HSE run on ScRhGe (space group Pnma), (010) facet, 8.2 Å thick film finished: theoretical band gap Eg = 0.00 eV
DFT-LDA run on Sr2Pd3ZnGa4 (space group P-4m2) finished: theoretical band gap Eg = 0.00 eV
r²SCAN run on Ti2IrSi2 (space group P4/mbm), (100) facet, 6.1 Å thick film finished: theoretical band gap Eg = 0.00 eV
HSE run on ZrIrCoZn (space group F-43m) finished: theoretical band gap Eg = 0.00 eV